When SSeTh in Pnma is calculated with r2SCAN+rVV10, the modulus of rigidity is 44 GPa and the Young's modulus is 116 GPa.
When Mn₃Rh₄Sn in I4/mmm is calculated with r²SCAN, the cell volume per atom is 14.6 Å³/atom.